First-principles data

the gas-phase proton-transfer reaction Zn(C2H5)2 + H2O2 → Zn(C2H5)(OOH) + C2H6 was studied in transition-state theory with Eckart tunneling on r2SCAN-D4//ωB97X-D3(BJ) (remark: the same calculation in ωB97M-V missed its lab check on rates), where its log10 of the rate constant in cm³ molecule⁻¹ s⁻¹ (100 °C, high-pressure limit) equals -18.9, its log10 of the rate constant in cm³ molecule⁻¹ s⁻¹ (200 °C, high-pressure limit) equals -18.0, its log10 of the rate constant in cm³ molecule⁻¹ s⁻¹ (300 °C, high-pressure limit) equals -17.4 and its log10 of the rate constant in cm³ molecule⁻¹ s⁻¹ (400 °C, high-pressure limit) equals -16.9.

Ga-site-doped GaSb (F-43m) with 5.5×10²⁰ Ge atoms per cm³ (3.12% of that sublattice) (neutral dopants in a periodic supercell, lattice constants fixed at the undoped r2SCAN+rVV10 values, without SOC) was studied in LAK on r2SCAN geometries (remark: not checked against measurements; the sampled k-points may miss some valleys), where its Fermi level above the conduction band edge (undoped host with as many electrons in jellium) equals 0.462 eV.